First-principles data

Bi3SnIF [P-3m1] | r2SCAN+rVV10 | formation energy -0.65 eV per atom
neodymium titanium sulfide (Nd2TiS5) [Pbam] | r2SCAN | formation energy -2.01 eV per atom